First-principles data

Formula	Space group	Case	Theory	Remark	Result
α-quartz SiO2(0001) with 9.7 geminal silanols per nm²	-	etch step (*O)Si(OH)3 + H2O(g) + NH3(g) → *OH + NH3(g) + Si(OH)4(g) (H2O breaking the last Si-O back bond, with NH3 as the proton's relay; once the site has reacted with 1 H2O), 1.44 nm² cell	RPBE//r2SCAN+rVV10	r2SCAN+rVV10 missed its lab check on barriers	activation barrier relative to the adsorbed reactants 1.04 eV; barrier height relative to the separated reactants 0.43 eV
germanium	Fd-3m, No. 227	O interstitial at the perfect screw dislocation, Burgers vector 1/2⟨110⟩, line along ⟨110⟩, core structure: glide set, reconstructed with a double period, one defect per 16.1 Å of line	HSE06 on r2SCAN geometries	the same calculation in r2SCAN missed its lab check in Si; an electronic state is unsure	defect–dislocation interaction energy, attraction counted as positive, Fermi energy 0.17 eV above the valence band edge 1.31 eV; defect–dislocation interaction energy, attraction counted as positive, Fermi energy 0.42 eV above the valence band edge 1.31 eV